Q: What does WC give for Zn6SeS5 (P-62m) (remark: doubtful: it includes the strain energy of another functional's geometry)?
A: The formation energy is -0.51 eV atom⁻¹.

Task: estimate the PET-MAD-S 1.6 (machine-learned potential) result for ZnCd3As4P4 (P1).
Answer: formation energy -0.13 eV atom⁻¹

Q: What does rVV10 give for Hf<sub>2</sub>TiSeS<sub>5</sub> (P1, #1)?
A: The formation energy is -1.53 eV atom⁻¹.

Q: What does rSCAN give for tetragonal perovskite SrNbO<sub>3</sub> (I4/mcm, #140) (remark: doubtful: it includes the strain energy of another functional's geometry)?
A: The formation energy is -3.04 eV atom⁻¹.

Task: estimate the DFT (r2SCAN) result for NaMgAs (R-3m, #166).
Answer: formation energy -0.78 eV atom⁻¹

Task: estimate the DFT-PBEsol result for Rh2IrAl3 (P4/mmm).
Answer: formation energy -1.04 eV atom⁻¹

Task: estimate the TPSS result for Mo2GaC MAX phase (P63/mmc).
Answer: formation energy -0.18 eV atom⁻¹

Q: What does mBEEF give for Pb2Zn2S3Se (R-3m) (remark: doubtful: it includes the strain energy of another functional's geometry)?
A: The formation energy is -0.42 eV atom⁻¹.

Q: What does DFT (r2SCAN) give for Zr<sub>3</sub>GeO<sub>8</sub> (Pmmm, #47)?
A: The formation energy is -3.13 eV atom⁻¹.

Q: What does hybrid DFT (HSE06) give for ordered Ti<sub>2</sub>CoAl<sub>0.5</sub>Ga<sub>2.5</sub> (I4mm, #107) (remark: doubtful)?
A: The formation energy is -0.43 eV atom⁻¹.

Q: What does DFT-PBEsol give for Ti<sub>4</sub>GaSn (C2/m, #12)?
A: The formation energy is -0.38 eV atom⁻¹.

Task: estimate the DFT (LDA) result for Rb<sub>2</sub>CsNbO<sub>4</sub> (I-42m, #121) (remark: doubtful: it includes the strain energy of another functional's geometry).
Answer: formation energy -2.41 eV atom⁻¹

Task: estimate the DFT (r2SCAN) result for Ta<sub>2</sub>CrCu (Fm-3m, #225).
Answer: formation energy 0.16 eV atom⁻¹

Q: What does hybrid DFT (HSE06) give for Lu<sub>2</sub>S (P6<sub>3</sub>mc, #186)?
A: The formation energy is -1.33 eV atom⁻¹.

Q: What does r2SCAN+rVV10 give for TiNi2Cu (I-4m2)?
A: The formation energy is -0.34 eV atom⁻¹.

Task: estimate the PET-OMat-S (machine-learned potential) result for RbKS<sub>5</sub> (Cm, #8).
Answer: formation energy -0.61 eV atom⁻¹